{"formula": "triclinic CuYNa2I5Br", "sg": "P1, No. 1", "xc": "DFT (PBEsol)", "remark": "without LO-TO splitting", "top zone-centre optical mode [cm^-1]": 195}
{"formula": "RuAl5", "sg": "P2/m", "xc": "DFT (PBEsol)", "remark": "without LO-TO splitting", "top zone-centre optical mode [cm^-1]": 389}